Simulation summary

- NbS2 (P63mc): PBE+D3(BJ) V/N 19 Å³ per atom